* WNbCN in Pmma: DFT-r2SCAN electrical resistivity at 300 K 17.3 μΩ cm
* CaPtAu2 in #123: DFT-PBEsol electrical resistivity at 300 K 6.6 μΩ cm